When polar orthorhombic (Pca21) ZrO2 with Ba on 3.12% of the cation sites and Nb on 6.25% of the cation sites (stress-free, one quasi-random Zr29Nb2BaO64 cell) is calculated with HSE06 (remark: not checked against measurements), the a-axis lattice constant is 5.291 Å, the lattice constant b is 5.073 Å and the c-axis lattice constant is 5.104 Å.

We ran optB88-vdW//rev-vdW-DF2 on SiCl2F2 adsorbed on Si-terminated Mo5Si3(110) (remark: the same calculation in rev-vdW-DF2 missed its lab check) and found that its surface binding energy of the adsorbate, E<sub>b</sub> (negative if bound) is -0.44 eV and its E<sub>form</sub> using HF, SiH<sub>4</sub>, HCl and H<sub>2</sub> gases as references is -4.73 eV.

When aqueous [VO(O2)(H2O)4]⁺ (pentagonal bipyramidal, singlet, ligand bound by 2 O; ligand, in any protonation state: peroxide) is calculated with ωB97M-V/SMD//B3LYP-D4 with 12 explicit outer waters, the net intrinsic atomic orbital charge of the outer-sphere water molecules is 0.49 e.

We ran r2SCAN+rVV10 on SiH2(NEt2)2 adsorbed on Ru(0001), with a full layer of H in fcc hollows (coverage 0.63 per nm², reacted: SiC8H23N2 (with H from the surface, on Ru)) (remark: not checked against measurements; other products may be lower) and found that its reactive adsorption energy relative to the gas-phase molecule (negative = exothermic) is -1.39 eV.

We ran DD-PBE0 on HSE06 geometries on Cu on C's site in C [Fd-3m] (charge -1, spin 1, about C2v symmetry, nucleus: Cu with 8 C at 1.76 to 2.49 Å, part of the defect and with the most spin) and found that its local spin population from Voronoi analysis is 0.592 electrons.

We ran r2SCAN+rVV10 on Pt single atom + V_S(top) + V_S(bottom), nearest pair, in free-standing 1T-ZrS<sub>2</sub> monolayer (remark: this method missed its lab check; the empty opening is metastable) and found that its −ΔE<sub>ads</sub> at the most stable site, relative to the free atom is 7.07 eV, its transition-state energy relative to the isolated atom, for passage through the sheet is -5.90 eV, its most favourable site energy per Pt atom relative to bulk Pt is -0.96 eV, its saddle-point energy for Pt permeation through the sheet, relative to bulk Pt is 0.21 eV, its energy change from an adatom on the pristine sheet to the most stable site is -2.09 eV and its transition-state energy of through-layer migration, adatom on the pristine layer as reference is -0.92 eV.

We ran r2SCAN+rVV10//rev-vdW-DF2 on the reaction HCl* → Cl* + H* on Si-terminated CoSi2(111) precovered with 8.1 Cl per nm² (1.12 nm² cell) (remark: not checked against measurements; the surface itself rearranges) and found that its reaction energy with each species adsorbed separately is 0.40 eV.

We ran optB88-vdW//rev-vdW-DF2 on the reaction CH3C(CH2)CH2* → CH3C(CH)CH2* + H* on Al-terminated Al3Ta(110) (remark: the same calculation in rev-vdW-DF2 missed its lab check) and found that its transition-state energy relative to the adsorbed reactant is 1.47 eV.

When hcp Hf (10-15)[1-210] symmetric tilt grain boundary is calculated with r2SCAN (remark: not checked against measurements; may depend on the cell's size), the ideal work of separation is 3.12 J m-2.

When the gas-phase ion-pair formation e⁻ + GeCl3(Me-amd) → GeCl2(Me-amd)⁺ + Cl⁻ + e⁻ (Me-amd: N,N'-dimethylacetamidinato) is calculated with ωB97M-V//ωB97X-D3(BJ) (remark: not checked against measurements), the thermochemical threshold at 0 K is 5.99 eV.

When an O atom (bonded to 3 In; 3.08 Å from the defect) at an O vacancy holding one H (charge -1; as H on metal; the missing O was bonded to 3 In and 1 Ga; nearest metals Ga at 1.6 Å, In at 2.2 Å, In at 2.4 Å, In at 2.5 Å and Ga at 3.4 Å) in amorphous In-Ga-Zn oxide (In:Ga:Zn = 2:1:2) is calculated with HSE06 on r2SCAN geometries (remark: such values missed their lab check; a learned potential made the glass; it may ionize in a larger cell; metals trap two of the electrons, and in HSE06 such forms are almost never as stable as charge +1; includes a lasting rearrangement of the glass), the C_Q(¹⁷O) is 5.38 MHz.

We ran r2SCAN+rVV10//rev-vdW-DF2 on Al(C2H5)Cl2* → AlCl2* + C2H5* on Al-terminated θ-CuAl2(001) (remark: this method puts whole depositions too far uphill) and found that its reaction energy with each species adsorbed separately is 0.26 eV.

When the product complex (PC) for the ligand exchange MoOCl<sub>3</sub>(g) + Al(CH<sub>3</sub>)<sub>3</sub>(g) → MoO(CH<sub>3</sub>)Cl<sub>2</sub>(g) + Al(CH<sub>3</sub>)<sub>2</sub>Cl(g) (doublet) is calculated with PW6B95-D3(BJ)//ωB97X-D3(BJ) (remark: not checked against measurements), the relative enthalpy at 298 K (vs. separated reactants) is -179.7 kJ mol⁻¹.

We ran LAK on r2SCAN geometries on a Zn atom (neighbours O at 1.89, 1.93 and 1.97 Å; nearest metal Ga at 2.77 Å; 3.61 Å from the defect) at an O vacancy holding one H (charge 0; as H on metal; the missing O was bonded to 1 Ga and 3 Zn; nearest metals Zn at 2.0 Å, Zn at 2.0 Å, Ga at 2.0 Å, Zn at 2.1 Å and Zn at 3.6 Å) in Ga-Zn-O in the amorphous phase (Ga:Zn at. ratio 1:1) (remark: a learned potential made the glass; this form is never the stable one in HSE06) and found that its integrated s spin density within the atom's PAW sphere is 0.035 electrons, its p-projected spin density integrated over the atomic PAW sphere is 0.048 electrons and its on-site d spin population (PAW sphere) is 0.015 electrons.

We ran RPBE-D3//r2SCAN+rVV10 on BuNH2 adsorbed on β-Si3N4(0001) with 6.0 F and 6.0 NH per nm² (coverage 0.67 per nm², intact) (remark: not checked against measurements) and found that its adsorption energy, negative when adsorption is favourable is -0.55 eV.

When the reactant complex of the gas-phase reaction HfCpCl3 + SiCl(OSiH3)3 → HfCl4 + Si(OSiH3)3(cyclo[CHCHCHCHCH]) (singlet; second reactant: a molecular model of a chloride; surface modeled: silica) is calculated with PBE0-D3(BJ)//ωB97X-D3(BJ) (remark: not checked against measurements), the relative enthalpy at 298 K (vs. separated reactants) is -27.5 kJ mol⁻¹.